With PBE, we obtain for a sheet of cadmium fluoride (CdF2) (+3.2% uniaxial strain along a shortest lattice vector, other dimensions held) a computed minimum direct energy gap of 3.776 eV.
Calculations on ordered InP0.5As0.5 (P-4m2) with GW (G0W0 from PBE) yield a computed minimum direct energy gap of 0.605 eV.
Calculations on Al3BAs4 (P-43m) with GW (G0W0 from PBE) yield a computed minimum direct energy gap of 1.685 eV.
With HSE06@PBE, we obtain for ordered Sn0.5Si0.5O2 (Cmmm) a computed minimum direct energy gap of 4.035 eV.
Calculations on BaCaTi2O6 (Imm2) (on the lattice of BaSrTi2O6) with PBEsol yield a computed minimum direct energy gap of 2.242 eV.
Calculations on rutile MgF2 (-1.6% biaxial strain in the (001) plane) with PBE yield a computed minimum direct energy gap of 6.965 eV. Experimentally, unstrained MgF2 (P42/mnm) has a band gap of 12.2 eV.
With optB88-vdW, we obtain for ordered ZrS1.25Se0.75 (Pm) a computed minimum direct energy gap of 0.399 eV.
Calculations on Hf2N2O (C2/c) with HSEsol yield a computed minimum direct energy gap of 3.181 eV.
Calculations on ordered Si1.5Ge1.5N4 (Pm) (+0.75% biaxial strain in the (010) plane) with HSE06@PBE yield a computed minimum direct energy gap of 4.564 eV.
Calculations on beryllium zinc sulfide (BeZnS2) (P3m1) (-1.5% biaxial strain in the (0001) plane) with HSE06@PBE yield a computed minimum direct energy gap of 4.227 eV.
With PBE0@PBE, we obtain for InP3O9 (Cc) (+0.8% biaxial strain in the (001) plane) a computed minimum direct energy gap of 7.006 eV.
With HSEsol, we obtain for a sheet of Sb2Te3 (-1.5% biaxial strain in its plane) a computed minimum direct energy gap of 1.218 eV.
With HSE06@PBE, we obtain for Cd4Te3Se (P-43m) (+3.6% shear strain between [001] and [110]) a computed minimum direct energy gap of 1.222 eV.
With rev-vdW-DF2, we obtain for ordered MnPS1.5Se1.5 (Cm) (-1% biaxial strain in the (001) plane) a computed minimum direct energy gap of 0.775 eV.
Calculations on Sc2BN3 (P63mc) with LDA yield a computed minimum direct energy gap of 2.799 eV.
Calculations on ordered Sn0.5Ge0.5O2 (Pmn21) (+1% uniaxial strain along [100]) with PBEsol yield a computed minimum direct energy gap of 0.908 eV.